First-principles data

According to DFT (PBEsol), MgPb3S2SeTe (I4mm) (+1.6% uniaxial strain along [110], other dimensions held) has a median energy of the optical transitions of 2.696 eV, an energy relative to the unstrained cell of 1.695 meV/atom and a uniaxial stress, positive in tension of 1.278 GPa.

According to DFT (PBEsol), O3-ScNaO2 (R-3m, No. 166) has a median energy of the optical transitions of 8.076 eV.

At the r2SCAN+rVV10 level, tungsten thiotetrabromide (P-1, No. 2) shows a median energy of the optical transitions of 3.851 eV.

According to r2SCAN meta-GGA, Cd3Zn3Se5Te (P3m1) has a median energy of the optical transitions of 5.284 eV.

At the mBEEF level, SnCd2MgO4 (Imm2, No. 44) shows a median energy of the optical transitions of 4.356 eV.

At the r2SCAN meta-GGA level, Mg2La3YO8 (Amm2) shows a median energy of the optical transitions of 8.536 eV.

According to DFT (PBEsol), zinc telluride (P4_2/mnm, No. 136) (+3% shear strain between [110] and [001]) has a median energy of the optical transitions of 4.214 eV, an energy relative to the unstrained cell of 1.498 meV/atom and a shear stress of 0.556 GPa.

According to mBJ, tantala (C2/m, No. 12) has a median energy of the optical transitions of 9.449 eV.

According to TASK, TlK2CsCl4 (P2/m, No. 10) (+1.5% biaxial strain in the (010) plane) has a median energy of the optical transitions of 12.32 eV.

According to DFT (PBEsol), ilmenite-type VCuO3 (R-3, No. 148) has a median energy of the optical transitions of 1.468 eV.

At the DFT (PBEsol) level, NaN3 (C2/m) shows a median energy of the optical transitions of 5.845 eV.

According to DFT (PBEsol), hafnium germanate (Cmmm, No. 65) (-3.6% biaxial strain in the (100) plane, other dimensions held) has a median energy of the optical transitions of 9.875 eV, an energy relative to the unstrained cell of 59.40 meV/atom and a mean in-plane stress, positive in tension of -25.87 GPa.

At the r2SCAN meta-GGA level, SnLi4SiS6 (P1, No. 1) shows a median energy of the optical transitions of 7.066 eV.

At the r2SCAN meta-GGA level, CaSiF6 (R-3) (-2% uniaxial strain along [0001]) shows a median energy of the optical transitions of 18.28 eV and a uniaxial stress, positive in tension of -0.764 GPa.

At the DFT (PBEsol) level, TiZr2HfO8 (I4/mmm, No. 139) shows a median energy of the optical transitions of 7.155 eV.

According to r2SCAN meta-GGA, bismuth fluoride (P6_3/mmc, No. 194) (at 2.5 GPa) has a median energy of the optical transitions of 8.383 eV.

According to r2SCAN meta-GGA, PbBF5 (Pmn2_1, No. 31) (on the lattice of BaBF5) has a median energy of the optical transitions of 9.783 eV.

According to DFT (PBEsol), Pb6S2SeTe3 (C2/m) (-0.75% biaxial strain in the (001) plane) has a median energy of the optical transitions of 2.151 eV, an energy relative to the unstrained cell of 0.769 meV/atom and a mean in-plane stress, positive in tension of -0.537 GPa.

At the DFT (PBEsol) level, NaBrF2 (R-3m) (-3.6% biaxial strain in the (0001) plane) shows a median energy of the optical transitions of 7.890 eV, an energy relative to the unstrained cell of 7.772 meV/atom and a mean in-plane stress, positive in tension of -1.711 GPa.

At the DFT (PBEsol) level, Li2Ge2Se3 (C2/m) shows a median energy of the optical transitions of 2.708 eV.

At the r2SCAN meta-GGA level, B4BiAsSb2 (Amm2) shows a median energy of the optical transitions of 4.795 eV.

At the r2SCAN meta-GGA level, Ir8Te5S7 (P1) (+2.4% biaxial strain in the (001) plane) shows a median energy of the optical transitions of 2.102 eV, an energy relative to the unstrained cell of 19.97 meV/atom and a mean in-plane stress, positive in tension of 6.801 GPa.

According to r2SCAN+D3(BJ), Ti2Cl3Br3 (Amm2, No. 38) has a median energy of the optical transitions of 3.645 eV.

At the HSE06 hybrid DFT level, AlAgGeS4 (C2, No. 5) shows a median energy of the optical transitions of 7.212 eV.

At the r2SCAN meta-GGA level, AlGa4P5 (I-4m2, No. 119) (at 6 GPa) shows a median energy of the optical transitions of 5.184 eV.

According to r2SCAN meta-GGA, Hf2PbSrO6 (Imm2, No. 44) (-1.5% biaxial strain in the (100) plane) has a median energy of the optical transitions of 7.681 eV, an energy relative to the unstrained cell of 7.302 meV/atom and a mean in-plane stress, positive in tension of -5.615 GPa.

At the r2SCAN meta-GGA level, NiRbO6I (P312, No. 149) (at 3 GPa) shows a median energy of the optical transitions of 4.425 eV.

According to r2SCAN meta-GGA, MgBa2SeO6 (Fm-3m, No. 225) (-1.2% biaxial strain in the (001) plane) has a median energy of the optical transitions of 10.13 eV, an energy relative to the unstrained cell of 2.640 meV/atom and a mean in-plane stress, positive in tension of -2.581 GPa.

According to HSE06+BSE, GaSnF5 (C2/c, No. 15) has a median energy of the optical transitions of 6.663 eV.

According to PBE0, Cd2Zn2S2SeTe (Ama2, No. 40) has a median energy of the optical transitions of 6.847 eV.

At the DFT (PBEsol) level, AgBC4N4 (P-43m) shows a median energy of the optical transitions of 7.558 eV.

According to SCAN0, AuRhO2 (R-3m) has a median energy of the optical transitions of 6.056 eV.